Calculations on orthorhombic Fe14MnSi (space group No. 65) with PBEsol yield a magnetization M of 1.82 μ_B/atom.
With r2SCAN, we obtain for orthorhombic Pt3V2 (space group No. 71) (-1.5% biaxial strain in the (100) plane) an average volume per atom of 14.0 Å³ per atom.
Calculations on rhombohedral ordered Hg0.4Zn0.6S0.4Te0.6 (space group No. 160) with MACE-MPA-0 (machine-learned potential) yield a polycrystalline shear modulus in the Voigt-Reuss-Hill approximation of 16.23 GPa, a modulus of elasticity (Hill average) of 43.28 GPa, a single-crystal elastic constant C11 of 66.15 GPa, a single-crystal elastic constant C12 of 32.82 GPa, a single-crystal elastic constant C13 of 26.58 GPa and a single-crystal elastic constant C33 of 85.08 GPa.
Calculations on trigonal ordered In0.75Al0.25P0.75As0.25 (space group No. 156) (-2.25% biaxial strain in the (0001) plane, other dimensions held) with WC yield a calculated band gap of 0.59 eV.
Calculations on monoclinic C2N4O4Te3 (space group No. 15) (-2.4% uniaxial strain along [010]) with HSE06+D3 yield a cell parameter a of 14.43 Å, a lattice parameter b of 8.922 Å, a cell length c of 9.232 Å, a crystallographic density D_x of 3.637 g/cm3, a ⟨d_NN⟩ of 1.506 Å and a smallest first-neighbour distance of oxygen of 1.228 Å.
With RPA@r²SCAN, we obtain for cubic Pd3Sn (space group No. 225) an enthalpy of formation of -0.55 eV/atom.
With SCAN+rVV10, we obtain for tetragonal O5Os2P (space group No. 141) a density of electronic states g(E) within roughly 0.4 eV on either side of the Fermi level of 0.081 states/eV per atom.
With vdW-DF-cx, we obtain for tetragonal Ge2PbSeTe2 (space group No. 139) a calculated smallest valence-to-conduction band gap at the same k-point of 0.473 eV.
Calculations on monoclinic Ni3PdPt2 (space group No. 10) (on the lattice of Co2PdNi3) with PBEsol (remark: doubtful) yield a magnetization M of 0.33 μ_B/atom.
Calculations on monoclinic Al2Fe9Ga (space group No. 12) (C2/m order) with MACE-MPA-0 (machine-learned potential) yield an enthalpy of formation of -0.17 eV/atom.
With rev-vdW-DF2, we obtain for NaBaPbNbO6 (space group F-43m) (remark: doubtful) a directionally averaged hole effective mass (harmonic mean) of 1.502 mₑ.
Calculations on orthorhombic Bi5InSr2 (space group No. 65) with PET-MAD-S 1.6 (machine-learned potential) yield an average volume per atom of 31.7 Å³ per atom.
Calculations on tetragonal Pd2PtTl (space group No. 123) (+1.6% biaxial strain in the (001) plane, other dimensions held) with r2SCAN yield a ⟨d_NN⟩ of 2.875 Å, a smallest first-neighbour distance of palladium of 2.875 Å and a maximum first-shell bond length around palladium of 2.954 Å.
Calculations on hexagonal AlCdCu3Mg (space group No. 186) with WC yield a density of electronic states g(E) within roughly 0.4 eV on either side of the Fermi level of 0.196 states/eV per atom.
With HSE06, we obtain for monoclinic As2BaGeO8 (space group No. 12) (-0.8% biaxial strain in the (001) plane) a calculated band gap of 5.06 eV.
Calculations on CS2 (space group P42/mnm) (at 2 GPa) with LDA yield a softest optical mode frequency at q = 0 (negative if unstable) of 83.22 1/cm.